First-principles data

silicon migration along a Σ5 [001](210) symmetric tilt grain boundary of bcc-W / PBEsol (remark: the same calculation in r2SCAN missed its lab check; may depend on the cell's width) / [001] diffusion activation energy, migration plus any defect formation: 3.45 eV / activation energy in the easiest direction minus the bulk value: -1.53 eV / activation energy of the triple product sδD_gb minus that of bulk diffusion (easiest direction): -3.59 eV
Cl-terminated Si(100)-(2×1) (one Cl per dimer atom), one impact of a neutral 5 eV F atom, incident along the normal, on a line that passes 1.91 Å from Si 1.2 Å below the top and 0.14 Å from Si 2.5 Å below the top, slab at 0 K, depths below the host's highest atom, negative above it / r²SCAN molecular dynamics (remark: one trajectory, not a mean) / projectile depth after 1.2 fs: -3.90 Å / projectile depth after 9.7 fs: -3.27 Å / projectile depth after 18.1 fs: -2.64 Å / projectile depth after 26.6 fs: -2.01 Å / projectile depth after 34.9 fs: -1.38 Å / projectile depth after 42.9 fs: -0.75 Å
α-quartz O2Si (P3221, No. 154), sulfur-zirconium pair (S_O–Zr_Si), net spin 1 μB at charge +3 and 0 μB at charge +2, in a metastable form at charge +2 / r2SCAN (remark: it has rearranged away from the named sites; an unsure charge correction; one vibration describes it poorly; such values missed their lab check) / ħω_eff, charge state q = +3, along the +3/+2 configuration coordinate: 22 meV / HR factor, q = +2, starting at the q = +3 geometry: 49 / ħω_eff, charge state q = +2, along the +3/+2 configuration coordinate: 24 meV / full width at half maximum of the emission band at 0 K for electron capture at charge +3: 0.50 eV
B2Zr (P6/mmm, No. 191), gallium diffusing interstitially / optB86b-vdW on r²SCAN geometries (remark: not checked against measurements; may not be converged with the cell's size; a lower path may be missing) / solution energy at the highest saddle point, relative to bulk Ga: 12.31 eV
(Li, Ta)-codoped w-GaN with Li on 4.17% and Ta on 4.17% of cation sites, stress-free, one quasi-random Ga44Li2Ta2N48 cell / r²SCAN+rVV10 / effective coordination number of nitrogen: 4.0 / mean bond length of nitrogen atoms: 1.948 Å
gaseous InMe3(C2H4), name: (ethylene)trimethylindium / binary-encounter-Bethe (BEB) theory on G0W0 levels//ωB97X-D3(BJ) (remark: this method missed its lab check) / peak total electron-impact ionisation cross-section: 20.5 Å²
monoclinic HfO2 (P21/c, No. 14), aluminum-tungsten pair (Al_Hf–W_Hf), charge -1, spin 1, about C1 symmetry, nucleus: W with 7 O at 2.04 to 2.20 Å, part of the defect and with the most spin / DD-PBE0 on HSE06 geometries (remark: transition-metal guests' couplings missed their lab check; the orbital term is left out, and may be large; the isotropic part lacks core polarization) / axial hyperfine parameter b for ¹⁸³W (with A∥ = a + 2b): -9.58 MHz
a-InZnO (In:Zn = 1:1), O atom (neighbours Zn at 1.93 Å (which has 4 O), In at 2.03 Å (4 O), Zn at 2.05 Å (5 O), Zn at 2.08 Å (4 O); 2.42 Å from the defect) at an O vacancy (charge +2; the missing O was bonded to 2 In and 2 Zn; nearest metals In at 2.4 Å, In at 2.7 Å, Zn at 2.7 Å, Zn at 2.7 Å and Zn at 2.7 Å), 1 eV broadening, energy scale calibrated to ZnO's measured peak / r²SCAN with a full core hole (remark: not checked against measurements; a learned potential made the glass) / O K-edge absorption cross section at the 1st of 2 peaks: 1.05 Mb / O K-edge XAS intensity at the top of peak 2 of 2 (as a cross section): 0.57 Mb
the reaction Ru(cyclo[CH2CHCHCHCHCH])(CO)3* → Ru(CO)3* + cyclo[CH2CHCHCHCHCH]* on Ru(10-11) / harmonic transition-state theory on rev-vdW-DF2 (remark: this method missed its lab check on barriers; an adsorbate's ring lies on the surface, and has nearly left its metal; the barrier may be too low, as DFT didn't follow the whole path; the barrier may be far too high, as the path may not begin at the reactant's lowest pose) / log10 of the rate constant of the forward reaction in s⁻¹ at 200 °C: 7.9 / log10 of the rate constant of the forward reaction in s⁻¹ at 300 °C: 8.9 / log10 of the rate constant of the forward reaction in s⁻¹ at 400 °C: 9.6
H-terminated 4H-SiC(0001) (one H per surface Si atom), etch step (*C)3Si• + CF4(g) → (*C)3SiF + CF3(g) (the dangling bond taking F from CF4), 0.98 nm² cell / RPBE//r²SCAN+rVV10 (remark: not checked against measurements; on the hexagonally stacked one of this polytype's two terraces) / binding energy of the reactant to the surface (negative if bound): 0.02 eV / ΔE_rxn with reactants and products at infinite separation: -0.95 eV / adsorbed product complex energy with respect to the isolated reactants: -0.86 eV / desorption energy E_des of the volatile product: -0.10 eV
gaseous CoH(cod), name: (1,5-cyclooctadiene)hydridocobalt / ωB97X-D3(BJ) (remark: a ground state's spin is unsure) / zero-point energy E_ZP: 5.142 eV
overlayer of Al2O3 on (001)-oriented In0.5Ga0.5As terminated by cations, Al atom (bonded to 5 O at 1.83 to 1.95 Å and 1 F at 2.10 Å; bonded to the added F; 2.3 Å into the amorphous Al2O3 from the interface) at a Ga dangling bond (backed by two As and one O) with added F (charge 0; at the interface) in a stack / HSE06 ΔSCF (remark: atoms' shifts narrowly missed their lab check; one small model of the interface; the alloy is an ordered stand-in; the frozen core made Al's shifts 12% off in test molecules) / Al 2p binding energy shift relative to the average inside the defect-free amorphous Al2O3: -0.31 eV
gaseous Ru(C2Me2)(CO)4, name: (2-butyne)tetracarbonylruthenium / binary-encounter-Bethe (BEB) theory on G0W0 levels//ωB97X-D3(BJ) (remark: not checked against measurements) / peak total electron-impact ionisation cross-section: 28.8 Å² / energy of the electron-impact ionisation cross-section maximum: 81 eV
Co_3 cluster on the clean IrO2(110) surface, lowest form found, unreacted with the surface / r²SCAN+rVV10 (remark: this method missed its lab check; may include a change of the surface itself; rests on an intact structure that is metastable against reacting with the surface; the thin slab distorts; the reference is hcp Co, though this method puts fcc lower) / energy per metal atom referenced to the bulk phase of the metal: 0.48 eV
reaction Ir(hfac)(CO)* → Ir(hfac)* + CO* on Ir(100), hfac: hexafluoroacetylacetonate / RPBE//rev-vdW-DF2 (remark: this method puts whole depositions too far uphill; a bond is so stretched that an adsorbate may be little more than its pieces) / reaction energy E_rxn, non-interacting separate adsorbates: 0.12 eV
Cl-terminated Si0.5Ge0.5(100)-(2×1) with one Cl per dimer atom, etch step (*Ge)2GeCl2 → the surface without it + GeCl2(g) (GeCl2 leaving; once the site has reacted with 1 HCl), at the Ge that starts bonded to Cl at 2.17, Cl at 2.18, Ge at 2.45 and Ge at 2.46 Å, whose 2.45 Å bond breaks, whose 2.46 Å bond breaks, 1.22 nm² cell / RPBE//r²SCAN+rVV10 (remark: r2SCAN+rVV10 missed its lab check on desorption; includes the strain of a crowded layer; one random arrangement of the alloy) / energy change on reaction to the separated products: -0.11 eV / desorption energy E_des of the volatile product: -0.26 eV
Sb-doped InP (F-43m, 6.25% of P sites substituted, 1.2×10²¹ cm⁻³), periodic array of neutral dopants, at the undoped r2SCAN+rVV10 lattice, no spin-orbit coupling / TASK on r²SCAN geometries (remark: not checked against measurements) / rms electron–defect scattering matrix element of the dopant multiplied by supercell volume Ω, for q = 1.07 Å⁻¹ at 0.81 eV from the conduction band edge: 44 eV Å³
single H trapped at an O vacancy in amorphous Sn–Zn–O with an Sn:Zn cation ratio of 1:2, mean over sites / r2SCAN (remark: a learned potential made the glass; not checked against measurements) / reaction energy (eV/H) for vacancy filling from gaseous H2, empty q = 0, filled q = +1, Fermi level pinned at the CBM, negative = favorable: -0.28 eV / reaction energy (eV/H) for vacancy filling from gaseous H2, empty q = +2, filled q = +1, Fermi level pinned at the CBM, negative = favorable: -0.51 eV
bare molybdenum (110) substrate, band of the twist of CH2 bonded to C and three Mo (mixed with the rock of CH3 bonded to C; antisymmetric deformation of CH3 bonded to C; one mode per cell) at the reacting site before the step Et* + H* → C2H6 (earlier: C2H6 dissociates at a bond to H), 1.1 nm² cell / rev-vdW-DF2 (remark: such values missed their lab check in r2SCAN+rVV10) / harm. freq.: 1128 1/cm
W substituting for Ti at the coincidence interface of C54 TiSi2(001) with bcc Ta(110), one solute atom per 1.18 nm², matched at 6:15 surface cells, rotated by 10.7°, Ta strained by 1.6% and 0.2%, with a the shortest axis and c the longest / RPBE (remark: the same calculation in r2SCAN missed its lab check; an idealized interface, with no sites tried inside the Ta; the conductor would break within itself first) / Rice-Wang strengthening energy per solute atom (positive = strengthening, negative = embrittling), solute remaining on the Ta surface: 2.60 eV
amorphous indium gallium zinc oxide with an atomic ratio of In:Ga:Zn = 5:1:6, O atom (bonded to 1 In, 1 Ga and 1 Zn at 1.79 to 2.05 Å), defect-free, quenched sample 6 / HSE06 on r²SCAN geometries (remark: such values missed their lab check; a learned potential made the glass) / ¹⁷O C_Q: 5.28 MHz
OH-terminated α-Al2O3(0001) with 15.3 bridging OH nm⁻², band of the skeletal bend at CH bonded to two C (mixed with the C-C stretch of CH bonded to two C; skeletal bend at C bonded to two C and Si; the 2nd highest in wavenumber of 4 such; one mode per cell) at the reacting site after the step O-H* + SiPh(OMe)3 → O-SiPh(OMe)2* + MeOH, 1.4 nm² cell / rev-vdW-DF2 (remark: not checked against measurements; the product may have lower forms) / IR intensity per cell with the field normal to the surface: 1.5 km/mol
amorphous In-Ga-Zn oxide (In:Ga:Zn = 3:2:1), Ga atom (bonded to 4 O; 3.88 Å from the defect) at an O vacancy (charge +2; the missing O was bonded to 1 In, 1 Ga and 1 Zn; nearest metals In at 2.2 Å, Ga at 2.5 Å, Zn at 2.7 Å, Zn at 2.7 Å and In at 3.5 Å) / HSE06 on r²SCAN geometries (remark: such values missed their lab check; a learned potential made the glass) / ⁷¹Ga quadrupolar coupling constant C_Q: -11.6 MHz
reaction AlH2(hfac)* → AlH2* + hfac* on Al/Cu-terminated η2-CuAl(001) (axes b < c < a), hfac: hexafluoroacetylacetonate / harmonic transition-state theory on optB88-vdW//rev-vdW-DF2 (remark: the same calculation in rev-vdW-DF2 missed its lab check on barriers; only an estimate, as no saddle converged) / log10 of the rate constant of the forward reaction in s⁻¹ at 200 °C: 0.5 / log10 of the rate constant of the forward reaction in s⁻¹ at 300 °C: 2.8 / log10 of the rate constant of the forward reaction in s⁻¹ at 400 °C: 4.4 / base-10 logarithm of the per-site reverse rate constant in s⁻¹ at 300 °C and unit coverages: 9.0 / common logarithm of the reaction probability per molecule striking the surface from the gas at 300 °C: 0.0
SiH2SiH2(ads) → 2 SiH2(ads) on Mo3Si(110) (Si-terminated) with a preadsorbed Cl coverage of 4.4 nm⁻², 1.35 nm² cell / rev-vdW-DF2 (remark: this method missed its lab check on clean surfaces' barriers; the barrier may be too high, as the path starts above the reactants' lowest state; no saddle was found on the path) / E_a along the proposed path (from the adsorbed reactant): 0.57 eV / height of the proposed path's energy maximum above the individually adsorbed products: 0.98 eV / change in peak energy of the proposed reaction pathway from the clean surface, both referenced to the gas phase: -0.31 eV
a-InZnO (In:Zn = 2:1), O atom (neighbours In at 2.04 Å (which has 5 O), In at 2.16 Å (5 O), In at 2.17 Å (5 O)), defect-free, quenched sample 7 / r2SCAN (remark: not checked against measurements; a learned potential made the glass) / O 1s binding energy shift in the initial-state approximation, relative to the O mean in the pristine film: -0.05 eV
the gas-phase protolysis ReF6 + H2O2 → Re(OOH)F5 + HF / transition-state theory with Eckart tunneling on PBE0-D3(BJ)//ωB97X-D3(BJ) (remark: the same calculation in ωB97M-V missed its lab check on rates; strong spin-orbit coupling is left out) / log10 of the high-pressure-limit rate constant (cm³ molecule⁻¹ s⁻¹) at 100 °C: -22.3 / log10 of the high-pressure-limit rate constant (cm³ molecule⁻¹ s⁻¹) at 200 °C: -20.6 / log10 of the high-pressure-limit rate constant (cm³ molecule⁻¹ s⁻¹) at 300 °C: -19.4 / log10 of the high-pressure-limit rate constant (cm³ molecule⁻¹ s⁻¹) at 400 °C: -18.6
Si–C bond scission in Si(OH)2F–CH3 (low-k SiCOH cluster model) by HF together with H3O⁺ in water, 3 further explicit waters, etchant at 1 mol/L, its parts already together, an alternative to the lowest path found, associative path / PBE0-D3(BJ)/SMD//B3LYP-D4 (remark: this method missed its lab check) / Gibbs free energy barrier at 25 °C (largest rise from the reactants or any preceding minimum): 153.5 kJ mol⁻¹
a-GaZnO (Ga:Zn = 5:1), O atom (bonded to 3 Ga; 3.16 Å from the defect) at an O vacancy holding one H (charge -1; as H on metal; the missing O was bonded to 2 Ga and 2 Zn; nearest metals Zn at 1.6 Å, Ga at 1.8 Å, Ga at 2.1 Å, Zn at 2.2 Å and Ga at 3.2 Å) / HSE06 on r²SCAN geometries (remark: such values missed their lab check; a learned potential made the glass; metals trap two of the electrons) / ¹⁷O C_Q: 5.17 MHz
transition state of the gas-phase protolysis Rh(C2H4)2Cp + CH3SH → Rh(C2H4)2(CH3S) + CpH, singlet path / ωB97X-D3(BJ) / r_Rh–C (breaking bond): 2.35 Å / Mayer bond order of the breaking Rh–C bond: 0.62 / r_H–S (breaking bond): 1.68 Å / Mayer bond order of the breaking H–S bond: 0.43 / d(Rh–S) of the forming bond: 2.34 Å / Mayer bond order of the forming Rh-S bond: 0.72
AlN(10-10) (clean surface), surface Al atom (bonded to 4 N, and to Ga of the adsorbate; 1.0 Å below the adsorbate-free surface's top heavy atom) beside reacted GaEt3 (split into C4H10Ga (on Al and N) and C2H5 (on Al)), coverage 1.08 per nm² / PBEsol ΔSCF on r²SCAN+rVV10 geometries (remark: its lab check passed, but had no case like this; its calibration, in a metal, may not carry over; other products may be lower) / Al 2p3/2 binding energy (referenced to the vacuum level of the adsorbate-free surface, calibrated to one measured line): 77.68 eV
initially bare α-MoO3(010), after replacing 1.5 O per nm² by 2 Cl each, reaction O(surface) + Cl2(g) → 2 Cl(surface) + 1/2 O2(g), 1.29 nm² cell / r²SCAN+rVV10 (remark: not checked against measurements; a rebuilt layer, which a real surface needn't reach; the slab may be too thin) / average reaction energy from zero to this coverage: 0.84 eV